Computed values

formula; space group; system; functional; result
Tl2Al2OSe3; P3m1; -; HSE06 hybrid DFT; lowest q = 0 optical phonon frequency ν_opt (minus sign if imaginary) -166.3 cm⁻¹
Al2B3N5; I-4m2; at a pressure of 10 GPa; HSE06 hybrid DFT; calculated smallest valence-to-conduction band gap at the same k-point 4.670 eV